Relaxed structures from a DFT study of randomly placed Ta atoms on Ru sites in Ru (P63/mmc); 6.2 per 100 lattice sites

They can include metastable forms, forms that only their symmetry keeps from distorting, and reference structures, such as a clean host or a free molecule. Many lattices were held, and may come from another functional. Learned potentials proposed many of the starting structures, and made any amorphous part.

A periodic cell (180 Ru and 12 Ta atoms), relaxed in PBEsol with the lattice free:
192
Lattice="5.3991 -9.3502 -8.5422 10.7932 -0.005 8.5444 -5.3943 -9.3519 8.547" pbc="T T T"
Ru 4.049 -8.57 -5.381
Ru 6.738 -8.57 -5.373
Ru 5.404 -10.877 -5.334
Ru 4.013 -5.48 -3.252
Ru 2.69 -12.467 -3.182
Ru 5.399 -12.468 -3.215
Ru 9.449 -10.151 -3.229
Ru 4.018 -10.12 -3.249
Ru 6.782 -10.108 -3.247
Ru 2.701 -7.776 -3.233
Ru 5.398 -7.809 -3.241
Ru 8.085 -7.773 -3.24
Ta 5.412 -10.881 -1.151
Ta 9.461 -8.536 -1.157
Ta 2.706 -15.594 -1.063
Ru 6.778 -13.278 -1.077
Ru 1.342 -13.235 -1.059
Ru 4.032 -13.238 -1.102
Ru 8.115 -10.957 -1.089
Ru 10.826 -10.916 -1.074
Ta 1.38 -8.637 -1.069
Ru 4.049 -8.565 -1.071
Ru 6.757 -8.56 -1.061
Ru 12.173 -8.587 -1.068
Ru 2.689 -6.223 -1.063
Ta 5.381 -6.212 -1.086
Ru 8.129 -6.199 -1.087
Ru 1.354 -3.87 -1.076
Ru 2.686 -10.956 -1.043
Ru 4.02 -3.877 -1.045
Ru 0.014 -3.114 1.043
Ru 5.389 -3.114 1.025
Ru 2.696 -17.165 1.089
Ru 0.014 -17.143 1.057
Ru 1.337 -14.804 1.081
Ru 4.06 -14.843 1.104
Ru 6.761 -14.842 1.072
Ru -0.004 -12.479 1.099
Ru 2.683 -12.468 1.061
Ru 8.124 -12.504 1.076
Ru 10.804 -12.509 1.065
Ru 1.354 -10.159 1.107
Ru 4.01 -10.12 1.109
Ru 6.732 -10.09 1.108
Ru 12.169 -10.113 1.055
Ru 14.843 -10.141 1.055
Ru -0.003 -7.803 1.127
Ru 2.705 -7.775 1.099
Ru 5.396 -7.817 1.099
Ru 8.071 -7.779 1.088
Ru 10.82 -7.777 1.091
Ru 13.485 -7.792 1.069
Ru 1.356 -5.455 1.107
Ru 6.736 -5.455 1.085
Ru 9.444 -5.457 1.077
Ru 4.033 -5.446 1.12
Ru 2.69 -3.11 1.075
Ru 1.35 -0.774 1.058
Ta 5.407 -12.503 1.171
Ta 9.444 -10.168 1.164
Ru 4.061 -17.919 3.222
Ru 0.002 -15.586 3.224
Ru 2.708 -15.597 3.165
Ru 5.402 -15.582 3.207
Ru 8.099 -15.595 3.217
Ru -1.369 -13.252 3.167
Ru 9.443 -13.257 3.214
Ru 12.124 -13.264 3.193
Ru 1.365 -13.241 3.195
Ru -0.005 -10.903 3.203
Ru 2.702 -10.921 3.232
Ru 5.392 -10.891 3.247
Ru 10.811 -10.932 3.233
Ru 13.488 -10.89 3.18
Ru -1.35 -8.58 3.216
Ru 1.359 -8.582 3.204
Ru 6.754 -8.569 3.249
Ru 9.43 -8.558 3.209
Ru 12.143 -8.585 3.214
Ru 0.024 -6.258 3.206
Ru 5.373 -6.258 3.196
Ru 8.115 -6.262 3.218
Ru 2.701 -6.234 3.245
Ru 10.795 -6.22 3.224
Ru 13.488 -6.246 3.156
Ta -1.357 -3.891 3.184
Ru 1.379 -3.901 3.201
Ru 4.03 -3.895 3.223
Ta 6.756 -3.895 3.215
Ru 9.473 -3.894 3.196
Ru 2.691 -1.565 3.172
Ru 5.409 -1.532 3.194
Ru 4.031 -13.264 3.254
Ru 6.78 -13.269 3.255
Ru 8.067 -10.942 3.26
Ru 4.049 -8.577 3.252
Ru 5.432 -17.129 5.296
Ru 8.098 -17.149 5.349
Ru 1.384 -14.825 5.298
Ru 9.444 -14.819 5.342
Ru 12.138 -14.805 5.313
Ru 2.729 -12.455 5.346
Ru 5.409 -12.483 5.334
Ru -2.726 -12.449 5.328
Ru 12.144 -10.151 5.32
Ru -1.364 -10.112 5.336
Ru 1.369 -10.108 5.338
Ru 9.445 -10.132 5.334
Ru -2.703 -7.821 5.312
Ru 2.691 -7.789 5.336
Ru 5.404 -7.794 5.341
Ru 10.788 -7.802 5.305
Ru -1.347 -5.467 5.321
Ru 1.344 -5.463 5.321
Ru 4.053 -5.446 5.35
Ru 9.415 -5.441 5.305
Ru 12.156 -5.441 5.307
Ru 2.703 -3.122 5.334
Ru 5.383 -3.118 5.341
Ru 10.785 -3.14 5.35
Ru 6.742 -0.766 5.335
Ru 4.064 -14.816 5.36
Ru 6.756 -14.818 5.355
Ta -0.008 -12.484 5.354
Ru 8.109 -12.475 5.373
Ru 10.786 -12.488 5.362
Ru 4.038 -10.127 5.377
Ru 6.76 -10.114 5.366
Ru 0.001 -7.795 5.354
Ru 8.087 -7.792 5.367
Ru 6.741 -5.474 5.37
Ru 8.114 -3.108 5.375
Ru 2.686 -10.911 7.442
Ru 6.745 -3.907 7.447
Ru 9.456 -17.917 7.475
Ru 8.096 -15.591 7.477
Ru 10.771 -15.601 7.487
Ru 5.417 -15.546 7.494
Ru 9.443 -13.268 7.482
Ru 1.375 -13.224 7.522
Ru 4.065 -13.249 7.482
Ru 6.761 -13.246 7.477
Ru -2.696 -10.899 7.466
Ru 0.009 -10.89 7.49
Ru 5.41 -10.918 7.451
Ru 8.097 -10.916 7.485
Ru 10.764 -10.942 7.483
Ru -4.071 -8.595 7.469
Ru -1.324 -8.591 7.491
Ru 1.361 -8.575 7.479
Ru 4.055 -8.56 7.465
Ru 6.74 -8.574 7.493
Ru 9.411 -8.595 7.475
Ru 0.043 -6.24 7.482
Ru 2.71 -6.242 7.476
Ru 5.385 -6.24 7.484
Ru 8.054 -6.249 7.493
Ta 10.764 -6.172 7.459
Ru 4.046 -3.906 7.492
Ru 9.43 -3.87 7.496
Ru 10.794 -1.557 7.465
Ru 8.086 -1.536 7.468
Ru 6.755 -14.804 9.62
Ru 9.448 -14.826 9.603
Ru 2.721 -12.472 9.596
Ru 5.411 -12.495 9.609
Ru 8.104 -12.464 9.6
Ru -1.349 -10.136 9.629
Ru 1.339 -10.132 9.627
Ta 4.059 -10.127 9.618
Ru 6.781 -10.132 9.621
Ru 9.443 -10.133 9.6
Ru 0.007 -7.793 9.614
Ru 2.692 -7.782 9.617
Ru 5.425 -7.784 9.624
Ru 8.102 -7.798 9.618
Ru 4.05 -5.46 9.612
Ru 6.755 -5.46 9.626
Ru 9.443 -5.459 9.617
Ru 8.066 -3.106 9.589
Ru 6.754 -13.237 11.735
Ru 1.368 -8.586 11.733
Ru 6.741 -8.587 11.74
Ru 5.393 -6.248 11.745
Ru 2.695 -10.88 11.782
Ru 5.414 -10.922 11.778
Ru 8.108 -10.918 11.752
Ru 4.061 -8.561 11.778
Ru 8.07 -6.273 11.773
Ru 4.05 -10.129 13.879
Ru 6.75 -10.128 13.887
Ru 5.416 -7.79 13.894

A periodic cell (180 Ru and 12 Ta atoms), relaxed in PBEsol with the lattice free:
192
Lattice="-8.0896 9.3477 -4.2728 -2.6942 4.6724 12.811 10.8023 9.3614 -0.0007" pbc="T T T"
Ru -6.733 8.588 -3.253
Ru 2.676 15.599 -3.262
Ru -5.388 10.92 -3.216
Ru -2.701 10.918 -3.215
Ru -4.034 13.248 -3.21
Ru -1.347 13.249 -3.216
Ru 0.009 15.593 -3.21
Ru 1.343 17.922 -3.212
Ta -4.004 5.404 -1.168
Ru -1.305 5.448 -1.068
Ru 1.363 5.459 -1.063
Ru -5.347 7.844 -1.129
Ru -2.688 7.833 -1.082
Ru -0.02 7.768 -1.079
Ru 2.708 7.753 -1.065
Ru -4.057 10.146 -1.089
Ru -1.357 10.131 -1.083
Ta 1.287 10.116 -1.061
Ta 4.141 10.142 -1.079
Ru -6.712 10.168 -1.081
Ru -5.38 12.468 -1.101
Ru -2.694 12.48 -1.063
Ru -0.002 12.494 -1.084
Ru -1.349 14.816 -1.091
Ru 1.329 14.789 -1.083
Ru 4.065 14.779 -1.06
Ru -0.011 17.135 -1.08
Ta 2.737 17.15 -1.062
Ru -2.645 3.1 -1.031
Ru 6.789 10.102 -1.023
Ru 2.67 12.495 -1.034
Ru 5.423 12.47 -1.042
Ru -1.327 8.575 1.048
Ru -8.09 10.897 1.034
Ru -2.702 10.909 1.03
Ru -6.723 13.261 1.027
Ru -4.049 13.271 1.031
Ru -1.343 13.265 1.03
Ru 1.341 13.254 1.048
Ru -0.006 15.595 1.04
Ta 5.308 15.659 1.044
Ru 0.009 1.57 1.088
Ru -1.349 3.905 1.088
Ru 1.352 3.9 1.066
Ru 0.015 6.234 1.084
Ru 2.708 6.238 1.056
Ru 5.393 6.23 1.079
Ru -2.67 6.269 1.064
Ru 1.357 8.541 1.09
Ru 4.048 8.55 1.102
Ru -6.753 8.629 1.09
Ru -4.009 8.594 1.055
Ru 6.747 8.558 1.073
Ru -5.397 10.929 1.068
Ru -0.019 10.927 1.117
Ru 2.711 10.913 1.11
Ru 5.421 10.896 1.125
Ru 8.118 10.908 1.067
Ru 4.056 13.199 1.075
Ru 6.742 13.237 1.097
Ru -2.691 15.574 1.065
Ru 2.624 15.578 1.097
Ru -1.336 17.914 1.065
Ru 1.343 17.931 1.107
Ru 0.002 3.122 3.206
Ru -1.3 5.46 3.203
Ru 1.364 5.473 3.193
Ru 4.047 5.466 3.192
Ru -5.375 7.825 3.229
Ru -2.687 7.822 3.205
Ru -0.006 7.785 3.214
Ru 2.713 7.787 3.232
Ru 5.404 7.788 3.217
Ru -6.727 10.127 3.229
Ru -4.063 10.118 3.195
Ru -1.343 10.085 3.186
Ru 1.363 10.11 3.173
Ru 4.061 10.12 3.205
Ru 6.774 10.116 3.229
Ru 9.447 10.147 3.188
Ru 5.391 12.432 3.206
Ru 8.132 12.434 3.207
Ta -8.076 12.481 3.182
Ru -5.381 12.463 3.193
Ta -2.684 12.471 3.204
Ru 0.033 12.492 3.181
Ru 2.677 12.462 3.21
Ru -4.039 14.841 3.197
Ru -1.332 14.842 3.196
Ru 1.339 14.803 3.225
Ru 4.056 14.801 3.187
Ru -2.687 17.149 3.199
Ru 0.011 17.139 3.205
Ru 2.718 17.156 3.179
Ru 1.342 19.475 3.209
Ta -4.006 5.409 3.296
Ru -1.365 3.897 5.306
Ru 2.706 6.233 5.335
Ru -1.342 8.547 5.348
Ru 1.356 8.538 5.341
Ru -4.021 8.579 5.335
Ru 4.052 8.571 5.346
Ru -8.077 10.903 5.349
Ru -5.389 10.923 5.326
Ta -0.005 10.917 5.33
Ru 2.73 10.871 5.346
Ru 8.108 10.914 5.34
Ta 4.057 13.24 5.327
Ru -5.393 15.595 5.337
Ru -2.691 15.593 5.327
Ru 0.003 15.585 5.322
Ru 2.674 15.619 5.318
Ru -4.04 17.919 5.333
Ru -1.349 17.929 5.322
Ru 4.05 17.945 5.323
Ru 0.012 20.264 5.326
Ru 0.021 6.231 5.356
Ru -2.666 6.263 5.368
Ru -2.724 10.9 5.372
Ru 5.415 10.871 5.363
Ru 6.787 13.224 5.377
Ru -9.452 13.253 5.36
Ru -6.723 13.261 5.361
Ru -4.048 13.258 5.366
Ru -1.352 13.288 5.371
Ru 1.348 13.287 5.351
Ru 5.41 15.619 5.374
Ru 1.368 17.938 5.353
Ru -5.362 7.825 7.439
Ru -8.075 12.479 7.427
Ru -2.695 12.466 7.446
Ru 6.774 14.799 7.426
Ru -0.002 17.147 7.417
Ru 2.719 17.148 7.419
Ru -2.692 17.154 7.44
Ru 1.365 19.494 7.429
Ru -1.341 5.482 7.486
Ru 1.372 5.49 7.474
Ru -2.7 7.806 7.505
Ru 0.004 7.797 7.479
Ru 2.707 7.801 7.485
Ru -6.736 10.14 7.49
Ru -4.038 10.124 7.471
Ru -1.345 10.121 7.508
Ru 1.373 10.114 7.499
Ru 4.053 10.128 7.471
Ru 6.768 10.133 7.492
Ru 2.697 12.438 7.495
Ru -5.386 12.476 7.475
Ru 0.007 12.476 7.488
Ru 5.414 12.463 7.525
Ru 8.091 12.462 7.508
Ru -6.736 14.821 7.471
Ru -4.041 14.816 7.461
Ru -1.359 14.806 7.479
Ru 1.36 14.802 7.48
Ru 4.061 14.79 7.464
Ru -5.388 17.145 7.481
Ru -1.338 19.474 7.46
Ru 0.018 21.82 7.491
Ru -0.007 15.565 9.537
Ru 4.079 17.94 9.542
Ru -2.663 6.248 9.622
Ru 0.017 6.229 9.606
Ru -4.016 8.588 9.622
Ru -1.341 8.562 9.627
Ru 1.357 8.564 9.619
Ru -8.091 10.948 9.569
Ru -5.361 10.935 9.555
Ru -2.685 10.917 9.608
Ru 0.011 10.906 9.591
Ru 2.712 10.895 9.638
Ru 5.405 10.903 9.63
Ru -1.36 13.223 9.59
Ru 1.358 13.228 9.602
Ru 4.043 13.215 9.594
Ru 6.761 13.225 9.631
Ru -6.732 13.262 9.586
Ru -4.022 13.259 9.591
Ru -2.709 15.601 9.566
Ru 2.697 15.573 9.562
Ta 5.417 15.591 9.607
Ru -1.366 17.926 9.587
Ta 1.363 17.91 9.621
Ru -1.333 5.477 11.745
Ru 0.016 7.79 11.736
Ru 1.353 10.12 11.741
Ru 4.063 10.125 11.737
Ru 5.409 12.46 11.733
Ru -2.688 7.788 11.763
Ru 2.725 12.438 11.751
Ru 6.797 14.806 11.755

A periodic cell (180 Ru and 12 Ta atoms), relaxed in PBEsol with the lattice free:
192
Lattice="1.3516 -2.3389 12.8103 -12.1556 -7.0195 -0.0014 6.7425 -11.6815 -4.266" pbc="T T T"
Ru -5.411 -17.17 -3.204
Ru -2.717 -17.143 -3.22
Ru -4.063 -14.802 -3.185
Ru -1.362 -14.809 -3.23
Ru 1.303 -14.829 -3.249
Ta 2.696 -12.485 -3.194
Ru 5.419 -12.458 -3.203
Ru -0.045 -12.447 -3.185
Ru 4.067 -10.111 -3.187
Ru -4.054 -17.91 -1.082
Ru -5.419 -15.593 -1.101
Ru -2.702 -15.587 -1.12
Ru -0.042 -15.569 -1.071
Ru -6.73 -13.255 -1.066
Ru -1.381 -13.252 -1.097
Ru -4.073 -13.223 -1.122
Ru 1.32 -13.194 -1.065
Ru -8.106 -10.888 -1.111
Ru -5.412 -10.915 -1.063
Ru -2.707 -10.895 -1.059
Ru -0.016 -10.893 -1.105
Ru 5.396 -10.907 -1.076
Ru -6.755 -8.561 -1.064
Ru -4.061 -8.565 -1.094
Ru -1.355 -8.551 -1.085
Ru 1.342 -8.574 -1.073
Ru 4.044 -8.554 -1.065
Ru -2.711 -6.232 -1.098
Ru 0.011 -6.231 -1.08
Ru 2.676 -6.241 -1.079
Ru 1.365 -3.904 -1.072
Ru 4.067 -13.21 -1.03
Ru 2.688 -10.886 -1.044
Ru -2.721 -17.167 1.025
Ru -2.72 -12.443 1.018
Ru -9.47 -10.113 1.048
Ru -4.073 -10.112 1.035
Ru -1.36 -10.095 1.018
Ru -2.716 -7.789 1.035
Ru -4.051 -5.471 1.034
Ru -1.372 -5.483 1.014
Ru 1.324 -5.43 1.045
Ru -2.701 -3.139 0.982
Ru 0.03 -3.089 1.014
Ru -5.417 -17.174 1.07
Ru -6.797 -14.837 1.051
Ta -4.066 -14.805 1.068
Ru -1.347 -14.841 1.083
Ru 1.33 -14.826 1.124
Ta -8.115 -12.468 1.072
Ta -0.04 -12.458 1.1
Ru 2.708 -12.456 1.051
Ru 5.396 -12.478 1.072
Ru -5.404 -12.428 1.071
Ru -6.737 -10.105 1.061
Ru 1.35 -10.125 1.066
Ru 4.039 -10.122 1.062
Ru -10.796 -7.788 1.062
Ru -8.104 -7.799 1.064
Ru -5.415 -7.782 1.058
Ru -0.004 -7.796 1.063
Ru 2.69 -7.817 1.067
Ru -6.765 -5.453 1.066
Ta -1.241 -3.84 3.093
Ru -4.074 -17.945 3.169
Ta -1.363 -17.925 3.205
Ru -5.399 -15.595 3.19
Ru -0.01 -15.566 3.216
Ru 2.694 -15.593 3.202
Ru -6.739 -13.254 3.243
Ru -1.352 -13.284 3.248
Ru -4.075 -13.242 3.233
Ru 4.044 -13.235 3.235
Ru 6.751 -13.224 3.231
Ru -8.089 -10.871 3.211
Ru -5.443 -10.911 3.19
Ta -2.694 -10.909 3.192
Ru 0.016 -10.893 3.243
Ru 2.694 -10.906 3.187
Ru 5.369 -10.921 3.173
Ru -9.457 -8.569 3.192
Ru -6.744 -8.573 3.193
Ru 1.366 -8.586 3.178
Ru 4.046 -8.568 3.192
Ru -4.066 -8.54 3.191
Ru -1.364 -8.537 3.168
Ru -5.422 -6.258 3.187
Ru -2.702 -6.267 3.177
Ru -8.106 -6.241 3.207
Ru 0.02 -6.226 3.162
Ru 2.678 -6.245 3.22
Ta -4.113 -3.897 3.195
Ru 1.405 -3.906 3.197
Ru 0.033 -1.5 3.213
Ru -2.709 -15.567 3.253
Ru 1.371 -13.249 3.256
Ru -4.049 -19.506 5.342
Ta -5.416 -17.164 5.342
Ru -6.783 -14.814 5.334
Ru -4.051 -14.785 5.35
Ru -8.125 -12.456 5.291
Ru -0.006 -12.464 5.327
Ru 2.703 -12.468 5.336
Ru 5.398 -12.5 5.337
Ru -5.396 -12.449 5.34
Ru -9.462 -10.137 5.347
Ru 4.019 -10.123 5.334
Ta 0.028 -7.864 5.342
Ru -10.803 -7.785 5.334
Ru -8.101 -7.826 5.306
Ru -2.741 -7.825 5.334
Ru -6.747 -5.456 5.308
Ru 1.362 -5.429 5.349
Ru -2.697 -17.129 5.403
Ru 0.004 -17.14 5.36
Ru -1.356 -14.818 5.372
Ru 1.332 -14.808 5.36
Ru 4.018 -14.803 5.372
Ru -2.707 -12.481 5.393
Ru -1.357 -10.167 5.391
Ru 1.359 -10.165 5.367
Ru -6.746 -10.135 5.36
Ru -4.075 -10.123 5.366
Ru -5.415 -7.808 5.352
Ru 2.741 -7.793 5.356
Ru -4.087 -5.471 5.363
Ta -1.425 -5.421 5.412
Ru -2.721 -3.1 5.412
Ru 0.037 -3.099 5.365
Ru 2.679 -15.584 7.44
Ru -4.047 -17.947 7.516
Ru -1.349 -17.925 7.463
Ru -5.375 -15.596 7.518
Ru -2.714 -15.583 7.488
Ru -0.003 -15.581 7.482
Ta -6.756 -13.252 7.473
Ru -4.035 -13.259 7.5
Ru -1.343 -13.245 7.492
Ru 1.35 -13.244 7.479
Ru 4.049 -13.24 7.472
Ru 6.746 -13.243 7.478
Ru -8.107 -10.884 7.47
Ru -5.404 -10.889 7.485
Ru -2.704 -10.91 7.469
Ru -0.003 -10.911 7.485
Ru 2.701 -10.92 7.475
Ru 5.381 -10.912 7.504
Ru -9.477 -8.597 7.474
Ru -6.735 -8.599 7.484
Ru -4.048 -8.564 7.496
Ru -1.37 -8.575 7.514
Ru 1.37 -8.581 7.514
Ru 4.037 -8.598 7.478
Ru -2.703 -6.262 7.528
Ru -5.388 -6.249 7.49
Ru 0.012 -6.231 7.538
Ru 2.67 -6.246 7.468
Ru -1.347 -3.871 7.522
Ru 1.363 -3.912 7.475
Ru -5.419 -17.146 9.583
Ru -4.062 -14.795 9.598
Ru -1.357 -14.802 9.582
Ru -8.131 -12.459 9.611
Ru -5.383 -12.463 9.624
Ru -2.708 -12.467 9.618
Ru -0.012 -12.46 9.583
Ru 2.674 -12.456 9.592
Ru -9.447 -10.134 9.614
Ru -6.751 -10.144 9.61
Ru -4.057 -10.132 9.614
Ru -1.36 -10.145 9.613
Ru 1.347 -10.137 9.625
Ru 4.037 -10.128 9.617
Ru -8.107 -7.818 9.634
Ru -5.413 -7.802 9.614
Ru -2.707 -7.801 9.641
Ru -0.007 -7.806 9.613
Ru 2.705 -7.773 9.606
Ru -4.058 -5.459 9.607
Ru -1.364 -5.464 9.599
Ru 1.364 -5.456 9.631
Ru 0.025 -3.109 9.613
Ru -6.762 -14.829 9.67
Ru -8.09 -10.906 11.744
Ru -4.065 -8.571 11.741
Ru -5.404 -6.255 11.736
Ru -2.705 -6.246 11.74
Ru 0.011 -6.246 11.727
Ru -1.327 -3.894 11.689
Ru 1.359 -3.878 11.718
Ru -9.459 -8.572 11.756
Ru -6.746 -8.585 11.758
